{"compound": "Zn2SnSiAsP3", "space_group": "P1", "method": "MACE-MPA-0 (machine-learned potential)", "shear modulus (Hill average) [GPa]": 34.03, "Young's modulus (Hill average) [GPa]": 88.38, "highest zone-centre vibration of the computed cell [cm⁻¹]": 418.8, "energy of mixing from Zn2SnSiAs4 and Zn2SnSiP4 in the I-4 structure [meV/atom]": 1.560, "Poisson's ratio (Hill average)": 0.298, "longitudinal speed of sound in a polycrystal [km/s]": 5.321}
{"compound": "cesium beryllium phosphide CsBeP", "space_group": "P-6m2, #187", "method": "GGA-PBEsol", "shear modulus (Hill average) [GPa]": 32.03, "Young's modulus (Hill average) [GPa]": 77.78, "elastic constant C11 [GPa]": 116.2, "elastic constant C12 [GPa]": 30.38, "elastic constant C13 [GPa]": 7.15}
{"compound": "AgCl2CsILi", "space_group": "P21, #4", "method": "PET-MAD-S 1.6 (machine-learned potential)", "shear modulus (Hill average) [GPa]": 3.91, "Young's modulus (Hill average) [GPa]": 10.33, "highest zone-centre vibration of the computed cell [cm⁻¹]": 420.7, "energy of mixing from CsLi2Cl2I and CsAg2Cl2I in the P21/m structure [meV/atom]": 14.48, "Poisson's ratio (Hill average)": 0.320, "longitudinal speed of sound in a polycrystal [km/s]": 1.982}
{"compound": "Ba2CdF2Se2", "space_group": "P-4m2, #115", "method": "PET-MAD-S 1.6 (machine-learned potential)", "shear modulus (Hill average) [GPa]": 25.03, "Young's modulus (Hill average) [GPa]": 63.59, "elastic constant C11 [GPa]": 89.82, "elastic constant C12 [GPa]": 18.53, "elastic constant C13 [GPa]": 35.11, "elastic constant C33 [GPa]": 59.92}
{"compound": "Ga4S2Se3", "space_group": "C2/m, #12", "method": "MACE-MPA-0 (machine-learned potential)", "shear modulus (Hill average) [GPa]": 24.05, "Young's modulus (Hill average) [GPa]": 61.78, "Poisson's ratio (Hill average)": 0.284, "longitudinal speed of sound in a polycrystal [km/s]": 4.011, "transverse speed of sound in a polycrystal [km/s]": 2.201, "elastic Debye temperature [K]": 262.5}
{"compound": "GeO4Zr", "space_group": "I41/amd, #141", "method": "rigid-ion Morse (force field)", "shear modulus (Hill average) [GPa]": 73.36, "Young's modulus (Hill average) [GPa]": 199.2, "elastic constant C11 [GPa]": 426.8, "elastic constant C12 [GPa]": 164.8, "elastic constant C13 [GPa]": 132.4, "elastic constant C33 [GPa]": 394.1}
{"compound": "intermetallic SrAu5", "space_group": "F-43m, #216", "method": "GGA-PBEsol", "shear modulus (Hill average) [GPa]": 32.77, "Young's modulus (Hill average) [GPa]": 89.77, "elastic constant C11 [GPa]": 149.0, "elastic constant C12 [GPa]": 97.96, "elastic constant C44 [GPa]": 38.74, "Drude plasma energy (mean over directions) [eV]": 4.246}
{"compound": "Ti4WZn3", "space_group": "P4/mmm", "method": "PET-OMat-S (machine-learned potential)", "shear modulus (Hill average) [GPa]": 49.72, "Young's modulus (Hill average) [GPa]": 130.9, "elastic constant C11 [GPa]": 162.5, "elastic constant C12 [GPa]": 111.0, "elastic constant C13 [GPa]": 96.87, "elastic constant C33 [GPa]": 140.6}
{"compound": "Cl3FRb2V", "space_group": "Immm, #71", "method": "GGA-PBEsol", "remark": "not the ground state", "shear modulus (Hill average) [GPa]": 13.32, "Young's modulus (Hill average) [GPa]": 34.85, "largest spin moment on one atom [μB]": 2.316, "Poisson's ratio (Hill average)": 0.308, "longitudinal speed of sound in a polycrystal [km/s]": 3.756, "transverse speed of sound in a polycrystal [km/s]": 1.980}
{"compound": "tantalum niobium carbide TaNbC2", "space_group": "Pmmn, #59", "method": "PET-OMAD-S (machine-learned potential)", "shear modulus (Hill average) [GPa]": 144.5, "Young's modulus (Hill average) [GPa]": 371.9, "Poisson's ratio (Hill average)": 0.287, "longitudinal speed of sound in a polycrystal [km/s]": 6.553, "transverse speed of sound in a polycrystal [km/s]": 3.584, "elastic Debye temperature [K]": 535.2}
{"compound": "Cr2CuGa2Ni2Ru", "space_group": "C222, #21", "method": "PET-OMat-S (machine-learned potential)", "remark": "not the ground state", "shear modulus (Hill average) [GPa]": 61.91, "Young's modulus (Hill average) [GPa]": 162.8, "Poisson's ratio (Hill average)": 0.315, "longitudinal speed of sound in a polycrystal [km/s]": 5.159, "transverse speed of sound in a polycrystal [km/s]": 2.683, "elastic Debye temperature [K]": 383.3}
{"compound": "3C-CSi", "space_group": "F-43m, #216", "expt.": "shear modulus = 186 GPa (β), Young's modulus = 450 GPa (polycrystal, CVD, average of commercial grades), Poisson's ratio = 0.19 (β), microindentation hardness = 25.5 GPa (β)", "method": "GGA-PBEsol", "shear modulus (Hill average) [GPa]": 187.1, "Young's modulus (Hill average) [GPa]": 437.8, "energy relative to the P63mc structure [meV/atom]": 1.37, "Poisson's ratio (Hill average)": 0.170, "Vickers hardness (empirical estimate) [GPa]": 28.25}
{"compound": "barium aluminum niobium oxide Ba2AlNbO6", "space_group": "Fm-3m, #225", "method": "GGA-PBEsol", "shear modulus (Hill average) [GPa]": 104.2, "Young's modulus (Hill average) [GPa]": 260.6, "elastic constant C11 [GPa]": 275.7, "elastic constant C12 [GPa]": 122.7, "elastic constant C44 [GPa]": 128.2, "highest zone-centre vibration of the computed cell [cm⁻¹]": 760.1}
{"compound": "ruthenium germanide RuGe2", "space_group": "Pnnm, #58", "method": "GGA-PBEsol", "shear modulus (Hill average) [GPa]": 69.68, "Young's modulus (Hill average) [GPa]": 171.4, "Poisson's ratio (Hill average)": 0.230, "longitudinal speed of sound in a polycrystal [km/s]": 4.881, "transverse speed of sound in a polycrystal [km/s]": 2.890, "elastic Debye temperature [K]": 375.6}
{"compound": "Mg2GeO4", "space_group": "Imma", "expt.": "Mg2GeO4 (olivine structure, Pnma): longitudinal speed of sound = 7.4 km/s (polycrystal, bulk density 3.97 g/cm3), transverse speed of sound = 4.4 km/s (polycrystal, bulk density 4.028 g/cm3); Mg2GeO4 (spinel, Fd-3m): shear modulus = 110 GPa (single crystal, 298 K)", "method": "rigid-ion Morse (force field)", "shear modulus (Hill average) [GPa]": 79.14, "Young's modulus (Hill average) [GPa]": 202.2, "Poisson's ratio (Hill average)": 0.277, "longitudinal speed of sound in a polycrystal [km/s]": 7.854, "transverse speed of sound in a polycrystal [km/s]": 4.359, "elastic Debye temperature [K]": 659.1}
{"compound": "CuAu-ordered CuInS2", "method": "PET-OMAD-S (machine-learned potential)", "shear modulus (Hill average) [GPa]": 23.48, "Young's modulus (Hill average) [GPa]": 63.62, "elastic constant C11 [GPa]": 118.4, "elastic constant C12 [GPa]": 39.96, "elastic constant C13 [GPa]": 62.59, "elastic constant C33 [GPa]": 89.72}